First-principles data

At the r2SCAN with a full core hole level, an O atom (neighbours Ga at 1.86 Å (which has 5 O), Zn at 1.88 Å (4 O), In at 2.20 Å (5 O); 3.08 Å from the defect) at an O vacancy (charge 0; the missing O was bonded to 3 In; nearest metals In at 1.8 Å, In at 2.0 Å, In at 2.6 Å, Ga at 3.4 Å and Ga at 4.0 Å) in amorphous In-Ga-Zn oxide (In:Ga:Zn = 1:2:1) (remark: such values missed their lab check; a learned potential made the glass; includes a lasting rearrangement of the glass) shows a shift of the onset of the O K-edge absorption (relative to the same atom without the defect) of -0.36 eV and a shift of the centroid of the O K-edge absorption (relative to the same atom without the defect) of 0.06 eV. At the HISS level, amorphous indium zinc oxide (In:Zn = 5:1 in atomic ratio) with interstitial hydrogen (mean across sites) (remark: a learned potential made the glass; not checked against measurements; some of its traps are shallow in r2SCAN, and may ionise in a larger cell) shows an energy as a hydroxyl beside two trapped electrons less that as a hydride (charge -1) of -0.35 eV. At the r2SCAN meta-GGA level, a Zn atom (bonded to 3 O and 1 H; to 4 O without the defect; 1.74 Å from the defect) at an O vacancy holding one H (charge +1; as H on metal; the missing O was bonded to 1 Ga and 2 Zn; nearest metals Ga at 1.9 Å, Zn at 2.1 Å, Zn at 2.2 Å, Zn at 3.0 Å and Ga at 3.0 Å) in a-InGaZnO<sub>4</sub> (low density, 5.24 g/cc) (remark: not checked against measurements; a learned potential made the glass; includes a lasting rearrangement of the glass; without the cell's charged background, about 0.2 eV higher per unit of positive charge; with the core hole its sign may differ) shows an initial-state Zn 1s binding-energy shift (relative to its element's mean in the defect-free film) of 0.92 eV and an initial-state Zn 1s binding-energy shift (relative to the same atom without the defect) of 0.82 eV. At the harmonic transition-state theory on r2SCAN+rVV10//rev-vdW-DF2 level, the reaction cyclo[CH2CHCHCHCHCH]* → C6H6* + H* on Si-terminated Mo3Si(110) (remark: the same calculation in rev-vdW-DF2 missed its lab check on barriers) shows a log10 of the forward rate constant in s⁻¹ (200 °C) of 2.0, a log10 of the forward rate constant in s⁻¹ (300 °C) of 4.3, a log10 of the forward rate constant in s⁻¹ (400 °C) of 5.9 and a log10 of the backward rate constant in s⁻¹ (300 °C, per site at unit coverages) of 5.0.